Relaxed structures from a DFT study of the reaction SiHCl3* → SiCl3* + H* on Si-terminated tetragonal WSi2(112) precovered with 4.8 CH3 per nm²

They can include metastable forms and reference structures, such as a clean host or a free molecule. Learned potentials proposed many of the starting structures, and made any amorphous part.

A slab (C6H18Si60W24), relaxed in rev-vdW-DF2 with the first 48 atoms held:
108
Lattice="12.8777 0 0 -3.2607 9.6582 0 0 0 27.5" pbc="T T F"
Si 3.079 3.092 6
Si 9.518 3.092 6
Si -0.154 6.311 6
Si 6.285 6.311 6
Si 3.051 9.531 6
Si 9.49 9.531 6
Si 5.51 2.3 6.67
Si 11.949 2.3 6.67
Si 2.276 5.519 6.67
Si 8.715 5.519 6.67
Si -0.957 8.739 6.67
Si 5.482 8.739 6.67
W 1.479 1.485 7.322
W 7.918 1.485 7.322
W 4.685 4.705 7.322
W 11.124 4.705 7.322
W 1.451 7.924 7.322
W 7.89 7.924 7.322
Si 3.887 0.671 7.973
Si 10.326 0.671 7.973
Si 0.654 3.89 7.973
Si 7.093 3.89 7.973
Si 3.86 7.109 7.973
Si 10.299 7.109 7.973
Si 3.085 3.098 8.643
Si 9.524 3.098 8.643
Si -0.148 6.317 8.643
Si 6.29 6.317 8.643
Si 3.057 9.537 8.643
Si 9.496 9.537 8.643
W 5.493 2.283 9.294
W 11.932 2.283 9.294
W 2.26 5.503 9.294
W 8.699 5.503 9.294
W -0.973 8.722 9.294
W 5.465 8.722 9.294
Si 1.462 1.468 9.946
Si 7.901 1.468 9.946
Si 4.668 4.688 9.946
Si 11.107 4.688 9.946
Si 1.435 7.907 9.946
Si 7.874 7.907 9.946
Si 3.893 0.676 10.616
Si 10.332 0.676 10.616
Si 0.66 3.896 10.616
Si 7.099 3.896 10.616
Si 3.866 7.115 10.616
Si 10.304 7.115 10.616
W 9.506 3.088 11.234
W -0.136 6.335 11.245
W 3.088 3.097 11.257
W 6.291 6.313 11.255
W 3.057 9.543 11.261
W 9.499 9.539 11.252
Si 5.522 2.294 11.876
Si 11.915 2.327 11.884
Si 2.27 5.52 11.879
Si 8.737 5.486 11.882
Si -0.958 8.741 11.88
Si 5.478 8.756 11.892
Si 1.443 1.459 12.79
Si 7.952 1.509 12.777
Si 4.652 4.69 12.765
Si 1.427 7.907 12.793
Si 7.868 7.902 12.77
Si 10.98 4.561 13.047
W 10.365 0.692 13.142
W 0.662 3.91 13.13
W 3.877 7.126 13.133
W 10.315 7.121 13.131
W 3.907 0.699 13.168
W 7.12 3.936 13.186
Si -0.209 6.259 13.827
Si 6.237 6.306 13.845
Si 3.01 3.092 13.864
Si 3.059 9.49 13.852
Si 9.466 9.481 13.856
Si 5.483 2.387 14.335
Si 9.395 2.944 14.318
Si 12.044 2.281 14.488
Si 2.293 5.582 14.497
Si 8.71 5.635 14.498
Si 5.587 8.736 14.519
Si -0.936 8.775 14.502
C 9.088 2.668 16.204
C -0.569 2.279 16.377
H 8.014 2.765 16.416
C 2.303 5.573 16.399
C 8.662 5.9 16.385
C 5.486 8.622 16.422
C -0.918 8.758 16.404
H 9.425 1.662 16.487
H 0.507 2.118 16.553
H 8.428 6.964 16.552
H 4.987 7.691 16.728
H 2.127 0.111 16.784
H -0.833 3.262 16.799
H 9.63 3.393 16.828
H 1.554 4.88 16.809
H 3.303 5.277 16.755
H 9.654 5.704 16.82
H 2.097 6.591 16.77
H -1.657 8.052 16.811
H 0.087 8.474 16.754
H 4.917 9.474 16.824
H 11.736 1.498 16.896
H 7.91 5.28 16.893
H 6.498 8.649 16.856
